Computed values

Crystal	Space group	Case	Method	Remark	Result
TiAu2	I4/mmm	(100)-oriented surface, film thickness 6.8 Å	DFT-PBEsol	-	surface energy 2.03 J/m²
InAlO3	R3m	-	DFT-PBE	-	elastic constant C33 301.5 GPa; elastic constant C44 100.9 GPa; Poisson's ratio (Hill average) 0.296; longitudinal speed of sound in a polycrystal 7.269 km/s; transverse speed of sound in a polycrystal 3.911 km/s; elastic Debye temperature 580.3 K
MgMn2Ir	Ama2	-	DFT-PBE	not the ground state	net magnetic moment 1.88 μB per atom
Fe4Pt4Ni3Pd	P1	-	DFT-r2SCAN	doubtful: it includes the strain energy of another functional's geometry	energy of mixing from FePtNi and FePtPd in the Cm structure 6.863 meV/atom